{"formula": "Ru(dmbd) adsorbed on Ru(10-11)", "case": "dmbd: 2,3-dimethylbutadiene", "xc": "RPBE//rev-vdW-DF2", "remark": "the same calculation in rev-vdW-DF2 missed its lab check", "formation energy referenced to solid Ru and gas-phase CH₄ and H₂ [eV]": 6.30}